Simulation summary

Within an optimally tuned hybrid (PBE-based, with a spin-orbit correction), Rb$_4$Tl$_4$CaO$_5$ (space group No. 12) is found to have a computed E$_g$^dir − E$_g$ (optimally tuned hybrid) of 0.19 eV.

Li$_2$Mg(CO$_3$)$_2$ (space group No. 2) was studied in an optimally tuned hybrid (PBE-based), where its computed E$_g$^dir − E$_g$ (optimally tuned hybrid) equals 0.34 eV, its tuned fraction of short-range exact exchange equals 37.3 % and its quadratic spread of the Wannier function used to tune the functional equals 1.52 Å².

Within an optimally tuned hybrid (PBE-based, with a spin-orbit correction), hexagonal CsCdBr$_3$ is found to have a computed E$_g$^dir − E$_g$ (optimally tuned hybrid) of 0.00 eV.

BeGeN$_2$ (space group No. 26) was studied in an optimally tuned hybrid (PBE-based, with a spin-orbit correction), where its computed E$_g$^dir − E$_g$ (optimally tuned hybrid) equals 0.00 eV.

LaLuSe3 (space group Cmcm) was studied in an optimally tuned hybrid (PBE-based, with a spin-orbit correction), where its computed E$_g$^dir − E$_g$ (optimally tuned hybrid) equals 0.57 eV.

Within an optimally tuned hybrid (PBE-based, with a spin-orbit correction), stolzite (PbWO$_4$) is found to have a computed E$_g$^dir − E$_g$ (optimally tuned hybrid) of 0.12 eV.

Within an optimally tuned hybrid (PBE-based, with a spin-orbit correction), Th2O3Se (space group P4/nmm) is found to have a computed E$_g$^dir − E$_g$ (optimally tuned hybrid) of 0.01 eV.

Within an optimally tuned hybrid (PBE-based, with a spin-orbit correction), MgAl2Se4 (space group R-3m) is found to have a computed E$_g$^dir − E$_g$ (optimally tuned hybrid) of 0.00 eV.

K$_2$SnO$_2$F$_2$ (space group No. 139) was studied in an optimally tuned hybrid (PBE-based, with a spin-orbit correction), where its computed E$_g$^dir − E$_g$ (optimally tuned hybrid) equals 1.05 eV.

LiBeBO$_3$ (space group No. 2) was studied in an optimally tuned hybrid (PBE-based), where its computed E$_g$^dir − E$_g$ (optimally tuned hybrid) equals 0.16 eV, its tuned fraction of short-range exact exchange equals 37.9 % and its quadratic spread of the Wannier function used to tune the functional equals 0.86 Å².

AgCoP$_2$Se$_6$ (space group No. 163) was studied in an optimally tuned hybrid (PBE-based, with a spin-orbit correction), where its computed E$_g$^dir − E$_g$ (optimally tuned hybrid) equals 0.08 eV.

NaClO$_4$·H$_2$O (space group No. 33) was studied in an optimally tuned hybrid (PBE-based), where its computed E$_g$^dir − E$_g$ (optimally tuned hybrid) equals 0.03 eV, its tuned fraction of short-range exact exchange equals 47.1 % and its quadratic spread of the Wannier function used to tune the functional equals 2.58 Å².

Within an optimally tuned hybrid (PBE-based, with a spin-orbit correction), Pt$_3$S$_2$Cl$_2$ (space group No. 71) is found to have a computed E$_g$^dir − E$_g$ (optimally tuned hybrid) of 0.42 eV.

NaTbO$_2$ (space group No. 5) (permittivity: PBEsol) was studied in an optimally tuned hybrid (PBE-based, from PBEsol's permittivity) (remark: 4f levels left out), where its computed E$_g$^dir − E$_g$ (optimally tuned hybrid) equals 0.05 eV, its tuned fraction of short-range exact exchange equals 27.6 % and its quadratic spread of the Wannier function used to tune the functional equals 1.11 Å².

Within an optimally tuned hybrid (PBE-based, with a spin-orbit correction), Mg2ZrTiO6 (space group R3) is found to have a computed E$_g$^dir − E$_g$ (optimally tuned hybrid) of 0.02 eV.

Within an optimally tuned hybrid (PBE-based, with a spin-orbit correction), ScHf$_2$TiN$_5$ (space group No. 8) is found to have a computed E$_g$^dir − E$_g$ (optimally tuned hybrid) of 0.27 eV.

Within an optimally tuned hybrid (PBE-based, with a spin-orbit correction), RbLiBeF$_4$ (space group No. 173) is found to have a computed E$_g$^dir − E$_g$ (optimally tuned hybrid) of 0.04 eV.

NaBeAs (space group P4/nmm) was studied in an optimally tuned hybrid (PBE-based, with a spin-orbit correction), where its computed E$_g$^dir − E$_g$ (optimally tuned hybrid) equals 0.06 eV.

half-Heusler LiMgP (space group F-43m) was studied in an optimally tuned hybrid (PBE-based), where its computed E$_g$^dir − E$_g$ (optimally tuned hybrid) equals 1.27 eV, its tuned fraction of short-range exact exchange equals 30.2 % and its quadratic spread of the Wannier function used to tune the functional equals 2.76 Å².

Within an optimally tuned hybrid (PBE-based), KSc(SO$_4$)$_2$ (space group No. 12) is found to have a computed E$_g$^dir − E$_g$ (optimally tuned hybrid) of 0.00 eV, a tuned fraction of short-range exact exchange of 40.7 % and a quadratic spread of the Wannier function used to tune the functional of 3.00 Å².

calcite CaCO3 (space group R-3c) was studied in an optimally tuned hybrid (PBE-based), where its computed E$_g$^dir − E$_g$ (optimally tuned hybrid) equals 0.26 eV, its tuned fraction of short-range exact exchange equals 36.3 % and its quadratic spread of the Wannier function used to tune the functional equals 1.56 Å².

rhombohedral CsGeBr3 (space group R3m) was studied in an optimally tuned hybrid (PBE-based, with a spin-orbit correction), where its computed E$_g$^dir − E$_g$ (optimally tuned hybrid) equals 0.00 eV.

KAlO$_2$ (space group No. 122) was studied in an optimally tuned hybrid (PBE-based), where its computed E$_g$^dir − E$_g$ (optimally tuned hybrid) equals 0.00 eV, its tuned fraction of short-range exact exchange equals 34.9 % and its quadratic spread of the Wannier function used to tune the functional equals 2.25 Å².

Within an optimally tuned hybrid (PBE-based, with a spin-orbit correction), YAlTeO$_6$ (space group No. 149) is found to have a computed E$_g$^dir − E$_g$ (optimally tuned hybrid) of 0.30 eV.

Within an optimally tuned hybrid (PBE-based), K$_2$PH$_2$ (space group No. 44) is found to have a computed E$_g$^dir − E$_g$ (optimally tuned hybrid) of 0.00 eV, a tuned fraction of short-range exact exchange of 35.1 % and a quadratic spread of the Wannier function used to tune the functional of 3.34 Å².

Within an optimally tuned hybrid (PBE-based, with a spin-orbit correction), Cs$_2$ZnBrCl$_3$ (space group No. 62) is found to have a computed E$_g$^dir − E$_g$ (optimally tuned hybrid) of 0.00 eV.

Within an optimally tuned hybrid (PBE-based, with a spin-orbit correction), Na$_4$MoO$_4$(SO$_4$) (space group No. 22) is found to have a computed E$_g$^dir − E$_g$ (optimally tuned hybrid) of 0.04 eV.

LuHS$_2$ (space group No. 11) was studied in an optimally tuned hybrid (PBE-based, with a spin-orbit correction), where its computed E$_g$^dir − E$_g$ (optimally tuned hybrid) equals 0.11 eV.

Within an optimally tuned hybrid (PBE-based, with a spin-orbit correction), TlVF$_6$ (space group No. 148) is found to have a computed E$_g$^dir − E$_g$ (optimally tuned hybrid) of 0.00 eV.

Within an optimally tuned hybrid (PBE-based, with a spin-orbit correction), RbPaS$_3$ (space group No. 221) is found to have a computed E$_g$^dir − E$_g$ (optimally tuned hybrid) of 0.00 eV.

Within an optimally tuned hybrid (PBE-based, with a spin-orbit correction), Li$_2$Al$_2$SeS$_3$ (space group No. 7) is found to have a computed E$_g$^dir − E$_g$ (optimally tuned hybrid) of 0.06 eV.

Within an optimally tuned hybrid (PBE-based, with a spin-orbit correction), LuYAl2O6 (space group Pmn21) is found to have a computed E$_g$^dir − E$_g$ (optimally tuned hybrid) of 0.03 eV.